First-principles data

[CCSD(T)//PBE0-D3(BJ)] gas-phase reaction BF2Cl → BF2 + Cl (remark: not checked against measurements): bond-breaking enthalpy at 298 K = 504.9 kJ mol⁻¹